Calculations on CoCdZn4O6 (R3, no. 146) with CHGNet 0.3.0 (machine-learned potential) yield a Hill-averaged shear modulus GH of 25.96 GPa, a VRH Young's modulus of 72.02 GPa, an elastic stiffness constant C11 of 147.6 GPa, an elastic stiffness constant C12 of 97.65 GPa, an elastic stiffness constant C13 of 83.49 GPa and an elastic stiffness constant C33 of 136.6 GPa.

With PBE+D3(BJ), we obtain for In3PAs2 (P3m1, no. 156) a V/N of 27.8 A^3/atom.

With B3LYP, we obtain for titanium orthosilicate (F-43m, no. 216) (1.5 GPa) a calculated energy gap of 6.18 eV.

With LDA, we obtain for MnAu (Pm-3m, no. 221) (+1% strain applied along the [001] axis) a net magnetization of 0.00 μB/atom.

Calculations on Sn3Ge5 (Cm, no. 8) with PBEsol yield an enthalpy of formation of 0.09 eV atom⁻¹.

With MACE-MPA-0 (machine-learned potential), we obtain for Al2InGa3N3P3 (P31m, no. 157) a Hill-averaged shear modulus GH of 45.69 GPa, a VRH Young's modulus of 116.8 GPa, an elastic stiffness constant C11 of 147.0 GPa, an elastic stiffness constant C12 of 53.09 GPa, an elastic stiffness constant C13 of 54.50 GPa and an elastic stiffness constant C33 of 174.1 GPa.

Calculations on HgZnSSe (P3m1, no. 156) with MACE-MPA-0 (machine-learned potential) yield a V/N of 25.2 A^3/atom.

Calculations on Th5Sb3 (P63/mcm, no. 193) (4 GPa) with r2SCAN yield a DOS within ~0.4 eV of EF of 1.004 states/eV per atom.

Calculations on MoWS4 (P-6m2, no. 187) (+2% equibiaxial strain in (0001)) with PET-MAD-S 1.6+D3(BJ) (machine-learned potential) yield a strain energy per atom of 13.57 meV atom⁻¹ and a mean in-plane stress (negative in compression) of 5.841 GPa.

With EAM (force field), we obtain for W3Mo (R-3m) (+3.6% biaxial strain in the (11-20) plane) a V/N of 16.5 A^3/atom.

With LDA, we obtain for NaCuH2O2 (C2, no. 5) (remark: doubtful) a DOS within ~0.2 eV of EF of 0.059 states/eV per atom.

Calculations on AsPSeTe2 (R3m, no. 160) with PBE+D3(BJ) (remark: doubtful: the gap is so narrow that the bands may be inverted) yield an electron effective mass of 0.07 mₑ.